We ran optB88-vdW on a sheet of BN (Fmm2) (1 layer) and found that its cleavage energy is 0.53 J/m².
We ran PBE+D3(BJ) on Cd_Al (site 1 of 4) in ordered AlSe0.75S0.25 (P3m1) (sublattice concentration 1/16) and found that its lattice constant a is 3.723 Å, its lattice constant c is 15.86 Å, its mean distance from the doped site to its 4 nearest neighbours is 2.556 Å and its change in volume per atom is 0.268 %.
We ran r2SCAN on MnPdSi (P-62m) and found that its volume is 14.3 Å³ per atom.
When V_Cu (q = 0) (site 2 of 2) in Hg-1223 (HgBa2Ca2Cu3O8) (32-atom host supercell, chemical potentials taken from the elemental phases) is calculated with PBE (remark: doubtful), the defect formation energy is 1.60 eV.
We ran LDA on V_Ni (q = 0) (site 4 of 4) in Ti3CoNi4Si4 (Pm) (24-site supercell) and found that its density of states within about 0.4 eV of the Fermi level is 0.782 states/eV per atom.
When PbSiGe2 (P1) is calculated with PBEsol, the density of states within about 0.4 eV of the Fermi level is 0.105 states/eV per atom.
We ran LDA on a sheet of ScSbSeSTe and found that its calculated band gap is 1.35 eV.
We ran rSCAN on Br_Cl in matlockite-type BaFCl (sublattice concentration 1/8) and found that its calculated widest gap near the Fermi level is 5.749 eV and its calculated gap between filled and empty levels is 5.749 eV.